We ran DFT-HSE06 on a (11-20)-oriented AcGaF6 surface [R-3m] (thickness t = 7.1 Å) and found that its ionisation energy is 10.8 eV. We ran vdW-DF3-opt1 on Ti5VAu2 [P-4m2] and found that its density of electronic states g(E) within roughly 0.4 eV on either side of the Fermi level is 0.984 states/eV per atom. We ran DFT-r2SCAN on Fe2Pt2Ni3 [C2/m] and found that its density of electronic states g(E) within roughly 0.2 eV on either side of the Fermi level is 0.823 states/eV per atom, its spin polarization near the Fermi level is -66.30 % and its maximum atom-resolved spin moment is 3.101 μ_B. When CeY2In3 [P4/mmm] is calculated with DFT-HSE06, the theoretical electronic band gap is 0.0 eV. We ran r2SCAN+D3(BJ) on Sc6Zn4CdSi [Cmmm] and found that its formation energy per atom is -0.5 eV atom⁻¹. When Al_i^{×} in RhCo2Al4 [R-3m] (28-atom simulation cell) is calculated with DFT-HSE06, the density of electronic states g(E) within roughly 0.4 eV on either side of the Fermi level is 0.240 states/eV per atom. When Au_Ru in LaRu2Ga2 [I4/mmm] (substitution level 1/10) is calculated with r2SCAN+D3(BJ)-ATM, the energy of substitution is -1.1 eV. When a (100)-oriented TaV5C4 surface [C2/m] (thickness t = 12.3 Å) is calculated with DFT-r2SCAN, the mean nearest-neighbour (NN) spacing is 2.012 Å, the slab thickness between the outermost nuclei is 10.68 Å and the closest atom–atom distance is 1.954 Å. When Sn substituting for In (site 2 of 2) in In2GaAl3As6 [P3m1] (1 in 8) is calculated with DFT-PBEsol (remark: doubtful), the energy of substitution is 0.8 eV. We ran MACE-MPA-0 (machine-learned potential) on Si_Al in RhGa4Al [I4/mcm] (substitution level 1/4) and found that its energy of substitution is 0.7 eV. We ran SevenNet-0 (machine-learned potential) on U4Co3PtSn2 [Amm2] and found that its formation energy per atom is -0.3 eV atom⁻¹. We ran r2SCAN+rVV10 on TiNbW2N4 [Amm2] and found that its density of electronic states g(E) within roughly 0.4 eV on either side of the Fermi level is 0.270 states/eV per atom. We ran DFT-PBEsol on Sr5CaZn4 [P4/mmm] (remark: without LO-TO splitting) and found that its top zone-centre optical mode is 132 cm-1. When a (110)-oriented Ta2Mo surface [I4/mmm] (thickness t = 11.3 Å) is calculated with DFT-PBEsol, the surface energy γ is 2.8 J/m². When the (010) surface of MnSnSb2O8 [Cmmm] (3.4 Å film) is calculated with DFT-HSE06 (remark: not the ground state), the ionisation energy is 6.3 eV. We ran DFT-HSE06 on P_Se (site 5 of 5) in Hg6SSe5 [P1] (substitution level 1/10) (remark: doubtful: it includes the strain energy of another functional's geometry) and found that its energy of substitution is 1.7 eV.